DFT results

Q: What does r2SCAN+rVV10 give for wurtzite ZnS with 50% Mg on the cation sublattice (stress-free, Zn₂₄Mg₂₄S₄₈ SQS supercell, one configuration)?
A: The average Born effective charge of Zn perpendicular to the c axis is 1.91 e, the Z*33(Zn), mean, with axis 3 along c is 1.98 e, the average Born effective charge of Mg perpendicular to the c axis is 1.92 e, the Z*33(Mg), mean, with axis 3 along c is 2.00 e, the average Born effective charge of S perpendicular to the c axis is -1.91 e and the Z*33(S), mean, with axis 3 along c is -1.99 e.

Q: What does r2SCAN+rVV10 give for (Na, Sc)-codoped w-ZnO with Na on 8.33% and Sc on 8.33% of cation sites (stress-free, Zn₄₀Na₄Sc₄O₄₈ SQS supercell, one configuration)?
A: The average Born effective charge of Zn perpendicular to the c axis is 2.06 e, the Z*33(Zn), mean, with axis 3 along c is 2.09 e, the average Born effective charge of Na perpendicular to the c axis is 1.01 e, the Z*33(Na), mean, with axis 3 along c is 1.09 e, the average Born effective charge of Sc perpendicular to the c axis is 3.22 e and the Z*33(Sc), mean, with axis 3 along c is 3.47 e.